| compound | space group | system | theory | remark | ionisation energy [eV] |
|---|---|---|---|---|---|
| Ag2GeS2Te | Imm2 | (100) surface, 4.1 Å film | HISS | - | 6.20 |
| (110) orthorhombic CaPtAs surface | Pmc2₁ | film 7.8 angstroms in thickness | PBEsol | - | 3.44 |
| Cu2HfS2Se | C2/m | (001) surface, 6.6 Å film | r2SCAN+rVV10 | - | 4.51 |
| monoclinic Sn₄Ge₄Se₅Te₃ | Pm | 2D sheet, thickness of 2 layers | HSE06 | doubtful | 4.34 |